DFT results

non-crystalline Hf$_2$Si$_2$O$_5$N$_2$, reaction Hf-N + H2O → Hf-OH + H-N of one molecule with one Hf-N bond, at a typical bond of length 2.08 Å, where the Hf under attack has 5 O and 2 N neighbors and the departing N has 1 Si and 2 Hf, at 106° and 122° to the bond by r2SCAN on r2SCAN+rVV10 geometries (remark: the same calculation in r2SCAN+rVV10 missed its lab check on reaction energies; a learned potential made the glass; other bonds change too; the search is unsure in glasses with a metal; the attacked bond doesn't fully break) => reaction energy (from the free gas and the empty glass, negative if favourable) 0.46 eV
aqueous [RuF3(H2O)3]⁺, octahedral, triplet by B3LYP-D4/C-PCM with no outer waters => O-H bond length of the most positive H 0.976 Å, zero-point energy 221.6 kJ/mol, coordination number of Ru 6